Q: What does DFT (r2SCAN) give for a suspended (10-10)-oriented film, 2.91 nm in thickness, of Cu2Al3 (P-3m1) (conduction along [1-210] at 300 K, 25 layers of atoms, each face ending in aluminum) (remark: not checked against measurements)?
A: The G_ball/W (ΔEF = -0.2 eV) is 20.4 G₀/nm, the G_ball/W (ΔEF = -0.1 eV) is 20.3 G₀/nm, the G_ball/W (ΔEF = +0.1 eV) is 19.7 G₀/nm and the G_ball/W (ΔEF = +0.2 eV) is 18.9 G₀/nm.

Q: What does DFT (r2SCAN) give for a suspended (001)-oriented film, 1.11 nm in thickness, of nickel monosilicide (Pnma) (16 atomic planes, both sides ending in Si 0.59 Å above the adjacent Ni plane as cut, ordered N overlayer adsorbed on the upper side at 5.9 atoms nm⁻², current in the [010] direction at 300 K) (remark: not checked against measurements)?
A: The ballistic conductance per unit width is 8.79 G₀/nm, the area-normalized ballistic conductance is 0.611 ×10¹⁵ S/m², the ballistic conductance per area normalized to the bulk value is 1.08, the σ/σ_bulk (same constant τ) is 0.783 and the fraction of the adsorbate-free film's ballistic conductance along the same lattice direction is 1.17.

Task: estimate the PBEsol + non-self-consistent spin-orbit coupling on rescaled r²SCAN geometries result for a suspended (0001)-oriented film, 0.65 nm in thickness, of osmium (P63/mmc) (3 atomic layers thick, top surface covered by an ordered fluorine overlayer at 7.7 atoms nm⁻², T = 300 K, current ∥ [1-100]) (remark: not checked against measurements).
Answer: ballistic conductance per unit width 9.09 G₀/nm, area-normalized ballistic conductance 1.09 ×10¹⁵ S/m², ballistic conductance per area normalized to the bulk value 0.999, σ/σ_bulk (same constant τ) 0.871 and fraction of the adsorbate-free film's ballistic conductance along the same lattice direction 0.749

Task: estimate the DFT (r2SCAN) result for a suspended (010)-oriented film, 0.93 nm in thickness, of rhodium silicide (Pnma) (6-monolayer film, J ∥ [100], 300 K) (remark: not checked against measurements).
Answer: G_ball/W (ΔEF = -0.2 eV) 2.72 G₀/nm, G_ball/W (ΔEF = -0.1 eV) 2.82 G₀/nm, G_ball/W (ΔEF = +0.1 eV) 3.25 G₀/nm and G_ball/W (ΔEF = +0.2 eV) 3.52 G₀/nm

Q: What does PBEsol on rescaled r²SCAN geometries give for a suspended (101)-oriented film, 1.13 nm in thickness, of titanium trialuminide (I4/mmm) (D0_22, 13-layer slab, both surfaces Al-terminated, cleavage plane 0.87 Å above the next Al plane, T = 300 K, transport along [010]) (remark: not checked against measurements)?
A: The G_ball/W (ΔEF = -0.2 eV) is 7.22 G₀/nm, the G_ball/W (ΔEF = -0.1 eV) is 7.10 G₀/nm, the G_ball/W (ΔEF = +0.1 eV) is 5.11 G₀/nm and the G_ball/W (ΔEF = +0.2 eV) is 4.74 G₀/nm.

Q: What does PBEsol + non-self-consistent spin-orbit coupling on rescaled r²SCAN geometries give for a suspended (110)-oriented film, 2.92 nm in thickness, of platinum dialuminide (Fm-3m) (14-monolayer film, J ∥ [001], 300 K) (remark: not checked against measurements)?
A: The ballistic conductance per unit width is 21.5 G₀/nm, the area-normalized ballistic conductance is 0.571 ×10¹⁵ S/m², the ballistic conductance per area normalized to the bulk value is 0.657 and the σ/σ_bulk (same constant τ) is 0.443.

Task: estimate the DFT (r2SCAN) result for a suspended (010)-oriented film, 2.25 nm in thickness, of titanium disilicide (Cmcm) (16 atomic planes, Si termination top and bottom, bulk-truncated d12(Si–Ti) = 1.99 Å, 300 K, I ∥ [100]) (remark: not checked against measurements).
Answer: G_ball/W (ΔEF = -0.2 eV) 13.2 G₀/nm, G_ball/W (ΔEF = -0.1 eV) 12.3 G₀/nm, G_ball/W (ΔEF = +0.1 eV) 12.2 G₀/nm and G_ball/W (ΔEF = +0.2 eV) 11.5 G₀/nm

Task: estimate the PBEsol + non-self-consistent spin-orbit coupling on rescaled r²SCAN geometries result for a suspended (101)-oriented film, 2 nm in thickness, of zirconium trialuminide (I4/mmm) (D0_23 structure, 41-layer slab, both surfaces Al-terminated, cut plane 0.49 Å above the next Al layer, T = 300 K, current along [1-1-1]) (remark: not checked against measurements).
Answer: G_ball/W (ΔEF = -0.2 eV) 6.05 G₀/nm, G_ball/W (ΔEF = -0.1 eV) 6.65 G₀/nm, G_ball/W (ΔEF = +0.1 eV) 4.88 G₀/nm and G_ball/W (ΔEF = +0.2 eV) 4.46 G₀/nm

Q: What does PBEsol on rescaled r²SCAN geometries give for a suspended (100)-oriented film, 1.1 nm in thickness, of purple gold (Fm-3m) (conduction along [001] at 300 K, 7 layers of atoms, each face ending in aluminum) (remark: not checked against measurements)?
A: The G_ball/W (ΔEF = -0.2 eV) is 11.4 G₀/nm, the G_ball/W (ΔEF = -0.1 eV) is 11.2 G₀/nm, the G_ball/W (ΔEF = +0.1 eV) is 11.2 G₀/nm and the G_ball/W (ΔEF = +0.2 eV) is 10.8 G₀/nm.

Task: estimate the PBEsol + non-self-consistent spin-orbit coupling on rescaled r²SCAN geometries result for a suspended (001)-oriented film, 1.83 nm in thickness, of zirconium disilicide (Cmcm) (10-monolayer film, J ∥ [100], 300 K) (remark: not checked against measurements).
Answer: G_ball/W (ΔEF = -0.2 eV) 8.18 G₀/nm, G_ball/W (ΔEF = -0.1 eV) 7.41 G₀/nm, G_ball/W (ΔEF = +0.1 eV) 4.81 G₀/nm and G_ball/W (ΔEF = +0.2 eV) 3.65 G₀/nm

Q: What does DFT (r2SCAN) give for a suspended (110)-oriented film, 1.09 nm in thickness, of Ru2Al3 (I4/mmm) (5-monolayer film, J ∥ [1-10], 300 K) (remark: not checked against measurements)?
A: The G_ball/W (ΔEF = -0.2 eV) is 6.02 G₀/nm, the G_ball/W (ΔEF = -0.1 eV) is 6.18 G₀/nm, the G_ball/W (ΔEF = +0.1 eV) is 5.87 G₀/nm and the G_ball/W (ΔEF = +0.2 eV) is 5.25 G₀/nm.

Q: What does PBEsol on rescaled r²SCAN geometries give for a suspended (10-10)-oriented film, 1.9 nm in thickness, of Pd2Al3 (P-3m1) (conduction along [1-210] at 300 K, 16 layers of atoms, each face ending in aluminum) (remark: not checked against measurements)?
A: The G_ball/W (ΔEF = -0.2 eV) is 11.9 G₀/nm, the G_ball/W (ΔEF = -0.1 eV) is 11.7 G₀/nm, the G_ball/W (ΔEF = +0.1 eV) is 11.3 G₀/nm and the G_ball/W (ΔEF = +0.2 eV) is 13.3 G₀/nm.

Task: estimate the DFT (r2SCAN) result for a suspended (10-10)-oriented film, 0.76 nm in thickness, of Ni2Al3 (P-3m1) (conduction along [1-210] at 300 K, 7 layers of atoms, each face ending in aluminum) (remark: not checked against measurements).
Answer: ballistic conductance per unit width 4.12 G₀/nm, area-normalized ballistic conductance 0.418 ×10¹⁵ S/m², ballistic conductance per area normalized to the bulk value 0.736 and σ/σ_bulk (same constant τ) 0.580

Task: estimate the PBEsol on rescaled r²SCAN geometries result for a suspended (11-20)-oriented film, 0.65 nm in thickness, of molybdenum phosphide (P-6m2) (4 atomic layers thick, top surface covered by an ordered chlorine overlayer at 5.6 atoms nm⁻², T = 300 K, current ∥ [1-100]) (remark: not checked against measurements; functionals differ widely on its moments; the adsorbed atoms are so close that they probably repel and overlap).
Answer: ballistic conductance per unit width 3.57 G₀/nm, area-normalized ballistic conductance 0.430 ×10¹⁵ S/m², ballistic conductance per area normalized to the bulk value 0.694, σ/σ_bulk (same constant τ) 0.241 and fraction of the adsorbate-free film's ballistic conductance along the same lattice direction 1.11

Task: estimate the PBEsol on rescaled r²SCAN geometries result for a suspended (11-20)-oriented film, 0.64 nm in thickness, of Al3Ir (P63/mmc) (3-monolayer film, J ∥ [0001], 300 K) (remark: not checked against measurements).
Answer: G_ball/W (ΔEF = -0.2 eV) 3.93 G₀/nm, G_ball/W (ΔEF = -0.1 eV) 3.45 G₀/nm, G_ball/W (ΔEF = +0.1 eV) 3.54 G₀/nm and G_ball/W (ΔEF = +0.2 eV) 3.09 G₀/nm

Q: What does PBEsol + non-self-consistent spin-orbit coupling on rescaled r²SCAN geometries give for a free-standing 1.14 nm thick (001) film of TaP (I41md) (8 atomic layers, unlike faces with the top one Ta-terminated, with 9 N atoms/nm² adsorbed in an ordered layer on the top face, 300 K, current along the less conductive in-plane <100> axis) (remark: not checked against measurements)?
A: The ballistic conductance per unit width is 5.00 G₀/nm, the area-normalized ballistic conductance is 0.342 ×10¹⁵ S/m², the ballistic conductance per area normalized to the bulk value is 9.57 and the σ/σ_bulk (same constant τ) is 8.20.